| formula | symmetry | system | method | remark | result |
|---|---|---|---|---|---|
| (0001) rhombohedral InGaO2 surface | R-3m | - | r²SCAN+rVV10 | - | specific surface energy 0.77 J/m² |
| NiIrO4 | P2/c | (11-1) surface | DFT (r2SCAN) | - | vacuum work function 6.18 eV |
| FeSi-type RuSi | P213 | - | HSE06 with spin-orbit coupling where it matters, at 300 K | - | hole density-of-states effective mass (HSE06) 2.49 m0 |
| orthorhombic BaVN2 | Cmce | - | the study of doping limits (r²SCAN, against HSE06's band edges) | - | E_C − E_F at the n-type doping limit -0.451 eV |
| (100) antiperovskite Er3InN surface | - | - | RPBE | - | RPBE E_ads(N2, molecular) -3.24 eV |
| Gd3FeO6 | Cmc21 | (221) surface | DFT (r2SCAN) | may be polar | specific surface energy 1.11 J/m² |
| monoclinic NbOBr2Cl | C2 | - | r²SCAN+rVV10 | - | modulus of rigidity 11 GPa; tensile modulus 28 GPa |
| rhombohedral Zr6ON | R32 | neutral N-site vacancy, N-rich regime | DFT (r2SCAN) | - | formation energy E_f 4.13 eV |
| monoclinic TcAl4 | Cm | - | DFT (r2SCAN) | - | volume per atom 15.1 Å³ per atom |
| Mn4Ni15Sb | P4/mmm | - | DFT (r2SCAN) | - | bulk modulus B 187 GPa |
| orthorhombic ScTi4N5 | Immm | - | DFT (r2SCAN) | - | degree of elongation of the equilibrium particle shape 1; equilibrium morphology flatness 1.01; average surface energy γ_avg of the Wulff particle 1.46 J/m²; formation energy ΔE_f for a 5 nm crystallite -1.846 eV per atom; Wulff shape sphericity Ψ 0.81 |
| tetragonal MgAl2Po4 | I-4 | - | r²SCAN+rVV10 | - | magnetic moment per atom 0.00 μ_B/atom |
| tetragonal HgBeS2 | I-42d | - | r²SCAN, Reuss's bound at 300 K | - | B_R (300 K, r2SCAN) 73.0 GPa |
| monoclinic CsCrO3Cl | P21/c | - | DFT (r2SCAN) | - | magnetic moment per atom 0.00 μ_B/atom |
| (001) tetragonal BaIrGe3 surface | I4mm | - | the study of adsorption in HSE06+D4 (starting from r²SCAN's structures) | on one of two sides that nearly tie | ΔE_ads of O (HSE06-D4) 0.01 eV; HSE06+D4 adsorption energy difference (C minus O) 2.969 eV |
| Li2ZnGeO4 | Pc | start: r²SCAN | G0W0 from r²SCAN | - | smallest vertical quasi-particle gap at the G₀W₀ level with an r²SCAN reference 6.19 eV; r2SCAN-based G0W0 direct–fundamental gap difference 0.00 eV |
| (31-1) monoclinic Rb2Pb2Te3 surface | C2/c | - | r²SCAN+rVV10 | perhaps lowered by a distortion | specific surface energy 0.30 J/m² |
| 6H-SrMnO3 | - | - | DFT (r2SCAN) | - | volume per atom 11.3 Å³ per atom |
| monoclinic Mg2HgTe3 | Cc | - | HSE06+D3 | - | computed minimum direct energy gap 2.24 eV; computed band gap including spin-orbit coupling 1.96 eV; density 5.39 g/cm³; energy relative to the most stable decomposition products 55 meV atom⁻¹ |
| cubic La3ScO6 | Ia-3 | - | DFT (r2SCAN) | - | formation enthalpy -3.65 eV per atom |
| monoclinic LiSnTe2 | C2/c | - | DFT (r2SCAN) | - | modulus of rigidity 20 GPa; tensile modulus 49 GPa |
| triclinic Li3Ga(BO3)2 | P-1 | - | hybrid DFT (HSE06) | - | computed E_g 6.20 eV |
| orthorhombic HfTiSb | Pnma | - | DFT (r2SCAN) | - | modulus of rigidity 59 GPa; tensile modulus 153 GPa |
| monoclinic Ni5Ge3 | C2/c | - | DFT (r2SCAN) | - | current spin polarization P (majority minus minority) 0.00 %; lowest intraband plasma frequency over all polarization directions 3.19 eV; ω_p (maximum over directions) 3.65 eV; ρλ product 14.0 10⁻¹⁶ Ω m²; resistivity × electron MFP, best axis 12.8 10⁻¹⁶ Ω m²; ρ_0λ along the worst transport axis 15.3 10⁻¹⁶ Ω m² |